Computed values

At the r2SCAN+rVV10 level, Rb3NbS4 (space group I-43m) shows a formation energy of -1.42 eV atom⁻¹. According to r2SCAN+U, CsKMnAl4O9 (space group Cmcm) has a formation energy of -2.83 eV atom⁻¹. According to DFT-r2SCAN, BeAl2C2 (space group P-3m1) has a formation energy of 0.18 eV atom⁻¹. According to DFT-r2SCAN, Cs2BaEuCl6 (space group Fm-3m) has a formation energy of -2.57 eV atom⁻¹.